| Compound | Symmetry | System | Functional | Result | lab value |
|---|---|---|---|---|---|
| InBiGe2P4 | I-4 | - | PET-OMat-S (machine-learned potential) | min. optical phonon freq. at Γ (imag. as negative) 57.86 cm⁻¹ | - |
| NbWO5 | Pmmm | - | PET-OMat-S (machine-learned potential) | min. optical phonon freq. at Γ (imag. as negative) -111.8 cm⁻¹ | - |
| BaSnN2C2S2Cl2 | Pm | - | SevenNet-l3i5 (machine-learned potential) | min. optical phonon freq. at Γ (imag. as negative) -99.05 cm⁻¹ | - |
| ordered Cd0.75Zn0.25S0.75Se0.25 | Pm | - | PET-MAD-S 1.6 (machine-learned potential) | min. optical phonon freq. at Γ (imag. as negative) 41.32 cm⁻¹ | - |
| tin diiodide | - | freestanding sheet | r²SCAN | min. optical phonon freq. at Γ (imag. as negative) 53.18 cm⁻¹ | - |
| Pb4C3Ge | Amm2 | - | MACE-MPA-0 (machine-learned potential) | min. optical phonon freq. at Γ (imag. as negative) 48.50 cm⁻¹ | - |
| Ga2TeSe | P-6m2 | - | PBE+D3(BJ) | min. optical phonon freq. at Γ (imag. as negative) 19.30 cm⁻¹ | - |
| ordered Sn0.375Si0.625 | P-43m | -1.2% uniaxial strain along [111] | MACE-MPA-0 (machine-learned potential) | min. optical phonon freq. at Γ (imag. as negative) 78.60 cm⁻¹ | - |
| SrSc2TiO6 | R32 | - | rigid-ion Morse (force field) | min. optical phonon freq. at Γ (imag. as negative) -201.5 cm⁻¹ | - |
| WMo3O12 | Pm | -1.2% biaxial strain in the (001) plane | rVV10 | min. optical phonon freq. at Γ (imag. as negative) 44.01 cm⁻¹ | - |
| tetragonal zirconium oxide | - | at 6 GPa | r²SCAN | min. optical phonon freq. at Γ (imag. as negative) 138.3 cm⁻¹; average high-frequency dielectric constant 5.104; directionally averaged long-wavelength refractive index 2.259; signed birefringence (n_ε − n_ω) -0.109 | ZrO2 (phase not stated) at ambient pressure: size of the birefringence = 0.07; ZrO2 (tetragonal, P42/nmc): refractive index = 2.05 (film, visible region, approximate); ZrO2 (tetragonal, P42/nmc) at ambient pressure: electronic permittivity = 4.9 (average over directions) |
| ScIn2GaO6 | R3 | - | r²SCAN | min. optical phonon freq. at Γ (imag. as negative) 141.9 cm⁻¹ | - |
| barium silicide | P6/mmm | at 1.5 GPa | PBEsol | min. optical phonon freq. at Γ (imag. as negative) -81.06 cm⁻¹ | - |
| Mg3S2Se | P3m1 | - | PBEsol | min. optical phonon freq. at Γ (imag. as negative) 53.50 cm⁻¹ | - |
| zirconium silicon sulfide | P4/nmm | -2.4% biaxial strain in the (001) plane | PBEsol | min. optical phonon freq. at Γ (imag. as negative) 138.1 cm⁻¹ | - |
| Sr2HfSnO6 | I4/m | +1% uniaxial strain along [110] | LDA | min. optical phonon freq. at Γ (imag. as negative) -87.18 cm⁻¹ | - |
| stannic oxide | P3_221 | - | PBEsol | min. optical phonon freq. at Γ (imag. as negative) 96.28 cm⁻¹; average high-frequency dielectric constant 3.971 | SnO2 (rutile, P42/mnm): electronic permittivity = 4 |
| ordered Ta0.5Nb1.5SiC3 | P3m1 | - | PET-OMAD-S (machine-learned potential) | min. optical phonon freq. at Γ (imag. as negative) 44.46 cm⁻¹ | - |
| LiMgGa2 | P2/m | - | MACE-MPA-0 (machine-learned potential) | min. optical phonon freq. at Γ (imag. as negative) 48.41 cm⁻¹ | - |
| Cd2SeTe | R3m | -3% biaxial strain in the (0001) plane | Stillinger-Weber (force field) | min. optical phonon freq. at Γ (imag. as negative) 62.67 cm⁻¹ | - |
| ordered Mg0.5Zn0.5O | R-3m | +4.5% uniaxial strain along [0001], other dimensions held | PBE | min. optical phonon freq. at Γ (imag. as negative) 120.2 cm⁻¹; average high-frequency dielectric constant 4.206 | - |
| In3PAs2 | I-4m2 | - | MACE-MPA-0 (machine-learned potential) | min. optical phonon freq. at Γ (imag. as negative) 56.18 cm⁻¹ | - |
| Ga3AlN3P | P3m1 | - | MACE-MPA-0 (machine-learned potential) | min. optical phonon freq. at Γ (imag. as negative) 78.67 cm⁻¹ | - |
| wurtzite aluminium nitride | P6_3mc | +1.5% biaxial strain in the (0001) plane | PBEsol | min. optical phonon freq. at Γ (imag. as negative) 240.8 cm⁻¹; average high-frequency dielectric constant 4.614; directionally averaged long-wavelength refractive index 2.148; signed birefringence (n_ε − n_ω) 0.048 | unstrained AlN (P63mc): electronic permittivity = 4.6, refractive index = 2.19 (at 589 nm) |